Computed values

Formula  Symmetry  System  Method  Remark  Workfunction [eV]  lab value
rhombohedral Ru2PtNi(11-20) surface  R3m  slab thickness = 4.0 Å  DFT-r2SCAN  -  4.68  -
tetragonal ZrPt7Ge2(100) surface  I4/mmm  slab thickness = 4.0 Å  DFT-r2SCAN  -  4.88  -
MnPtCuAl  -  slab model of the (110) surface, roughly 11 Å in thickness, outermost Al sites occupied by In  DFT-PBEsol  -  4.50  -
hexagonal Ti4SnC2P(11-20) surface  P-6m2  slab thickness = 7.9 Å  DFT (LDA)  -  4.14  -
L12 VPt3(311) surface  -  slab thickness = 3.5 Å  DFT-HSE06  doubtful  4.87  -
tetragonal TaRh2Zn(100) surface  I4/mmm  slab thickness = 10.2 Å  DFT-HSE06  -  4.49  -
rhombohedral ScZrP2(11-20) surface  R-3m  slab thickness = 7.4 Å  DFT-HSE06  -  3.91  -
HfTa2Nb2  -  (0001) film, about 10 Å thick (on the ordered crystal's own axes), with Ti for the outermost Ta  LDA+SOC  doubtful  3.81  -
triclinic Ti5Mo(110) surface  P-1  slab thickness = 5.3 Å  DFT-HSE06  -  3.83  -
orthorhombic Zr2Zn3(001) surface  Cmcm  slab thickness = 4.2 Å  DFT-PBEsol  -  4.01  -
RuO2  C2/m  (110) surface, 9.0 Å film  TM  -  4.60  RuO2 (P42/mnm): work function 5.1 eV
orthorhombic Ti7Rh(100) surface  Immm  slab thickness = 4.6 Å  HISS  -  3.41  -
rhombohedral Ag6Al(11-20) surface  R-3  slab thickness = 3.8 Å  DFT-PBEsol  -  4.45  -
cubic TiPdNiSn(110) surface  F-43m  slab thickness = 4.4 Å  DFT-HSE06  -  4.33  -
CaAu3Zn3  -  (0001) film, about 10 Å thick (on the ordered crystal's own axes), with Sr for the outermost Ca  DFT-PBEsol  -  2.98  -
tetragonal NbRhAl2(110) surface  P4/mmm  slab thickness = 8.3 Å  DFT (LDA)  -  4.59  -